formula  space group  system  method  remark  result
a-GeS$_2$  -  one HCl molecule, at one cell's lowest site, centred 3.38 Å from the nearest atom of the undisturbed glass, closest contact H to S 2.23 Å  rev-vdW-DF2 on r²SCAN+rVV10 geometries  not checked against measurements; a learned potential made the glass; for the intact gas, which may also react with the glass  energy of solution from the gas phase (negative if energetically favourable) -0.45 eV
AlInP$_2$  P-4m2  C at an interstitial site  DD-RSH-CAM  a lower state may be missing; a charge may not be stable; this method missed its lab check  most positive stable charge 2 e; lower end of the stable charge-state range -2 e
tetragonal rutile SnO$_2$  -  Ni substitutional on Sn, charge -2, spin 1, about D2h symmetry, nucleus: Sn with 6 O at 2.01 to 2.09 Å, 3.68 Å from the atom with the most spin, mean of 4 alike  HSE06  -  N↑ − N↓ in the atom's Voronoi cell 0.002 electrons; s-orbital spin population in the atom's PAW sphere 0.002 electrons; p-projected spin magnetization within the atom's PAW sphere 0.001 electrons
the reaction CH3CH2OH* → CH3CHOH* + H* on Mo(110) precovered with 1.1 PhMe per nm²  -  1.75 nm² cell  optB88-vdW//rev-vdW-DF2  not checked against measurements  surface reaction energy ΔE, each adsorbate in its own cell -0.41 eV
the reactant complex of the gas-phase ligand exchange Hf(N(CH3)2)3Cp + AlCl3 → Hf(N(CH3)2)3Cl + AlCpCl2  -  singlet  ωB97M-V//ωB97X-D3(BJ)  not checked against measurements  relative enthalpy at 298 K (vs. separated reactants) -196.2 kJ mol⁻¹
amorphous InZnO_x (In/Zn = 1/1)  -  O atom (of a hydroxyl; neighbours Zn at 2.05 Å (which has 5 O), Zn at 2.05 Å (4 O); H at 0.974 Å; 0.97 Å from the defect) at interstitial H (charge -1; as a hydroxyl; nearest metals Zn at 2.5 Å, Zn at 2.7 Å, In at 2.8 Å, In at 2.8 Å and In at 3.0 Å)  HSE06 on r²SCAN geometries  such values missed their lab check; a learned potential made the glass; it may ionize in a larger cell; metals trap two of the electrons, and in HSE06 such forms are almost never as stable as charge +1  ¹⁷O NMR quadrupolar coupling parameter C_Q -6.43 MHz; asymmetry parameter η of the electric field gradient tensor 0.28
α-cristobalite SiO$_2$(101) surface with 4.9 single silanol groups/nm²  -  reaction O-InEt2* + NH3 → O-InEt(NH2)* + C2H6 (co-reactant's ligand exchange; following O-H* + InEt3 → O-InEt2* + C2H6; the grafted In is bonded to one O and one OH of the surface), 1.63 nm² cell  r²SCAN+rVV10  -  energy of the slab's highest occupied state with respect to vacuum prior to reaction -5.93 eV; slab LUMO energy relative to vacuum before the reaction step -1.36 eV; change in the slab's outward dipole per supercell on going from the initial surface to the saddle point 0.53 e Å
freestanding HfO$_2$ membrane with (101) faces and 4 cation layers, derived from the polar oIII polymorph (Pca2_1)  -  polar axis c, 1×2 cell, with 1 × (O²⁻ added on the positive face and O²⁻ taken off on the negative face) per 73 Å² cell  r²SCAN+rVV10  not checked against measurements; it may have no barrier to the lower form; only metastable  ΔE above the lowest-energy configuration found for the same film 80 meV per cation
bixbyite In2O3  Ia-3  N on O's site next to Sn on In's site, charge +1, spin 1/2, on the In site with 6 O at a mean 2.18 Å, about C1 symmetry, nucleus: In with 5 O at 2.13 to 2.33 Å and 1 N at 2.22 Å, 2.22 Å from the atom with the most spin  r²SCAN on HSE06 geometries  -  N↑ − N↓ in the atom's Voronoi cell -0.006 electrons
NiCl adsorbed on the Ni-precovered (22.4 nm⁻²), Al/Ni-terminated (110) surface of NiAl  -  0.94 nm² cell  RPBE//rev-vdW-DF2  the same calculation in rev-vdW-DF2 missed its lab check on clean surfaces; the surface itself rearranges; the layer rearranges into a higher form than its reference, and a lower one may exist; an adsorbed state may be short-lived  formation energy relative to Ni(s), HCl(g) and H$_2$(g) -1.66 eV; ΔE$_{ads}$ relative to the clean surface (positive = weaker adsorption) -1.45 eV
amorphous In-Ga-Zn oxide (In:Ga:Zn = 1:4:1)  -  O atom (bonded to 1 In and 2 Ga at 1.88 to 2.05 Å), defect-free, quenched sample 3  r²SCAN  such values missed their lab check; a learned potential made the glass  ¹⁷O NMR quadrupolar coupling parameter C_Q 5.16 MHz; asymmetry parameter η of the electric field gradient tensor 0.34
Cl transport along the Σ5 (001) twist grain boundary in fcc Cu  -  -  RPBE  the same calculation in r2SCAN missed its lab check; may depend on the cell's width  Cl interstitial(cy) migration barrier along [310] 0.42 eV; Cl interstitial(cy) migration barrier along [-130] 0.42 eV